{"compound": "CH3CH(CH3)OH adsorbed on the Mo(110) surface precovered with 3.6 × 10^14 PF3/cm²", "system": "slab cell with a surface area of 1.12 nm²", "method": "r²SCAN+rVV10//rev-vdW-DF2", "remark": "the same calculation in rev-vdW-DF2 missed its lab check on clean surfaces", "energy of adsorption (negative = exothermic) [eV]": -1.47, "shift in adsorption energy vs. the clean surface (positive if weaker) [eV]": -0.27}
{"compound": "α-cristobalite SiO2(101) with 4.9 OCH3 per 100 Å²", "system": "etch step (*O)3Si(OCH3) + HF(g) + H2O(g) → (*O)3SiF + CH3OH(g) + H2O(g) (HF replacing OCH3, with H2O as the proton's relay), A_cell = 1.63 nm²", "method": "HSE06-D3(BJ)//r²SCAN+rVV10 with a ωB97M-V cluster correction", "remark": "r2SCAN+rVV10 missed its lab check on barriers", "activation energy from the adsorbed state [eV]": 1.00, "transition-state energy minus the sum of the isolated reactant energies [eV]": -0.05, "reverse barrier from the adsorbed products [eV]": 0.24, "overall barrier height (greatest energy of any state above any preceding one, desorption steps included) [eV]": 1.00}
{"compound": "Si0.5Ge0.5(100)-(2×1), with one Cl on each dimer atom", "system": "one impact of a neutral 25 eV Kr atom, incident along the normal, on a line that passes 0.53 Å from Cl 2.0 Å above the top and 1.22 Å from Ge at the top, slab at 0 K, depths below the host's highest atom, negative above it", "method": "r²SCAN molecular dynamics", "remark": "one trajectory, not a mean", "projectile depth d(t = 1.3 fs) [Å]": -5.79, "projectile depth d(t = 9.8 fs) [Å]": -5.14, "projectile depth d(t = 18.5 fs) [Å]": -4.49, "projectile depth d(t = 27.5 fs) [Å]": -3.85, "projectile depth d(t = 33.7 fs) [Å]": -3.47, "projectile depth d(t = 41.1 fs) [Å]": -3.15}
{"compound": "hydrogenated a-SiC containing 42 atom % H (Si40C44H60 supercell)", "system": "reaction Si-H + HBr → Si-Br + H2 of one molecule with one Si-H bond, lowest located in a site search for this bond type", "method": "r²SCAN+rVV10", "remark": "barely checked against measurements; the glass is a bond-switching model; probably about 0.2 eV too low, to judge by coupled cluster on molecules", "transition-state energy relative to the gas-phase molecule and pristine glass [eV]": 0.43}
{"compound": "gas-phase insertion reaction of SiHCl with Pt(CH3)2(CO)2 giving Pt(SiHClCH3)(CH3)(CO)2", "method": "ωB97M-V//ωB97X-D3(BJ)", "remark": "this method missed its lab check on transition metals' reaction enthalpies", "ΔH of reaction at 298 K [kJ/mol]": -288.3, "reaction Gibbs free energy (T = 100 °C, p = 1 bar) [kJ/mol]": -222.7, "reaction Gibbs free energy (T = 200 °C, p = 1 bar) [kJ/mol]": -204.8, "reaction Gibbs free energy (T = 300 °C, p = 1 bar) [kJ/mol]": -187.0, "reaction Gibbs free energy (T = 400 °C, p = 1 bar) [kJ/mol]": -169.4}
{"compound": "(2×1)-reconstructed Si(100) surface with each dimer atom capped by one F", "system": "C atom (bonded to 3 H and Al; C-Al 1.97 Å; one of 2 alike) of intact adsorbed AlMe3, coverage 0.85 × 10¹⁴ cm⁻²", "method": "HSE06 ΔSCF on r²SCAN+rVV10 geometries", "remark": "not checked against measurements; at best metastable, as a reacted form is lower", "C 1s XPS chemical shift vs. gas-phase Al(CH3)3 (its C bonded to 3 H and Al) [eV]": -1.23}
{"compound": "gallium zinc oxide (amorphous, 1 Ga per 2 Zn)", "system": "O atom (bonded to 2 Ga and 2 Zn; 3.07 Å from the defect) at interstitial H (charge +1; as a hydroxyl; nearest metals Zn at 2.4 Å, Ga at 2.4 Å, Zn at 2.5 Å, Zn at 2.7 Å and Ga at 2.9 Å)", "method": "r2SCAN meta-GGA", "remark": "such values missed their lab check; a learned potential made the glass", "nuclear quadrupole coupling constant C_Q of ¹⁷O [MHz]": 2.86, "quadrupole asymmetry parameter η": 0.83}
{"compound": "SiC", "space_group": "P63mc", "system": "O on C's site at the single Shockley stacking fault (3,1) on (0001), 4H polytype, Zhdanov numbers counted towards the Si face, charge 0", "method": "r²SCAN (VASP)", "net atomic charge of O from Bader analysis, site nearest the fault plane [e]": -1.7, "minimum O–Si separation for the site nearest the fault plane [Å]": 1.676, "distance of the O atom from its nominal position when occupying the site nearest the fault plane [Å]": 0.70, "Bader charge of O far from the fault [e]": -1.7, "minimum O–Si distance far from the fault plane [Å]": 1.676, "off-center displacement of O far from the fault [Å]": 0.70}
{"compound": "wurtzite AlN", "space_group": "P6_3mc, #186", "system": "complex of a Zn substitutional on Al and an Y substitutional on Al, charge 0, spin 1/2, about Cs symmetry, nucleus: Y with 5 N at 2.14 to 2.82 Å, part of the defect, 2.17 Å from the atom with the most spin", "method": "r²SCAN on HSE06 geometries", "∫(ρ↑ − ρ↓) dV over the atom's Voronoi cell [electrons]": 0.028}
{"compound": "clean (-111) face of HfO2 in the monoclinic phase", "system": "S atom (bonded to H and C, and to Hf of the surface; donating an H bond to O) of intact adsorbed BuSH, coverage 0.76 × 10¹⁴ cm⁻²", "method": "HSE06 ΔSCF on r²SCAN+rVV10 geometries", "remark": "not checked against measurements", "core-level S 2p3/2 binding-energy shift (relative to S bonded to H and C in gaseous BuSH) [eV]": -0.59}
{"compound": "bare α-Al2O3 (0001) substrate", "system": "Nb atom (bonded to 5 Cl, and to 3 O of the surface) of intact adsorbed NbCl5, coverage 0.73 × 10¹⁴ cm⁻²", "method": "HSE06 ΔSCF on r²SCAN+rVV10 geometries", "remark": "its lab check passed, but had no case like this; its calibration, in a metal, may not carry over; at best metastable, as a reacted form is lower; less sure, as electrons probably drifted into a level that the hole pulls down; less sure for a transition metal in a compound", "binding energy Eb of the niobium 3d5/2 level with respect to the vacuum level of the surface without adsorbates (calibrated to one measured line) [eV]": 213.20}
{"compound": "perovskite SrTiO3 with 4 Ba for Sr in 8 formula units", "system": "one quasi-random cell, (110) film at -2% biaxial strain, space group Ama2, pseudocubic axes a ≤ b, single domain at 0 K and fixed strain", "method": "r²SCAN+rVV10 with PBEsol's Born charges and ε∞", "remark": "this method missed its lab check; for one orientation of the dopants; the cell is polar, so this may be a frozen ferroelectric's response; omits the quantum motion that keeps real SrTiO3 non-polar", "minimum eigenvalue of the total (electronic + ionic) dielectric tensor": 72.8, "intermediate principal static dielectric constant": 84.4, "static dielectric constant εs (largest principal component)": 128}